crystal & system & theory & result \\
\hline
saddle-point geometry for B migrating into the stepped Rh(211) surface & B coverage 1.4 atoms/nm², between the most stable surface site and the most stable subsurface site up to 2.15 Å deep & rev-vdW-DF2 & lower transverse-mode frequency of boron in the rigid-lattice approximation 298 cm-1; vibrational wavenumber of B in the frozen host (upper of two modes normal to the path) 805 cm-1 \\
B* on Ni/Si-terminated NiSi(010) & axis convention b < a < c, θ(B) = 1.7 nm⁻², most favourable site & rev-vdW-DF2 & B vib. freq. (fixed host, min. of 3 modes) 323 cm-1; frequency ν of the second stiffest of the three localized B modes with the host held fixed 384 cm-1; B vib. freq. (fixed host, max. of 3 modes) 770 cm-1 \\
transition-state structure for B diffusing into Ti$_{5}$Si$_{3}$(0001) (Si/Ti termination) & B coverage 2.1 atoms/nm², between the most stable surface site and the most stable subsurface site up to 2.15 Å deep & rev-vdW-DF2 & lower transverse-mode frequency of boron in the rigid-lattice approximation 616 cm-1; vibrational wavenumber of B in the frozen host (upper of two modes normal to the path) 738 cm-1 \\